DFT results

compound; system; method; remark; result
H-covered GaN(0001)-2×2 with N adatoms; "reaction Ga(CH3)3(g) + H* → Ga(CH3)2* + CH4(g) (exchange with a surface group; the molecule's C atom bonds to the surface group's H atom, and the rest of the molecule stays on the surface) at a surface N adatom, 1.05 nm² cell"; RPBE//r2SCAN+rVV10; not checked against measurements; "reaction energy with both reactants and products at infinite separation -0.51 eV; E(adsorbed products) − E(separated reactants), before desorption -0.38 eV; desorption energy of the volatile product -0.13 eV"
+2 charged peroxide defect (self-trapped holes) in amorphous indium gallium zinc oxide (In:Ga:Zn = 1:1:2); within a few Å of a VBM O site, initial bonds: O–Zn 1.88 Å, O–Zn 1.90 Å, O–Zn 1.91 Å; HISS; "a learned potential made the glass; not checked against measurements, and a related check on crystals missed; a single hole may be bound too weakly; one site in one model; includes a lasting rearrangement of the glass"; effective electron correlation energy (U) -0.24 eV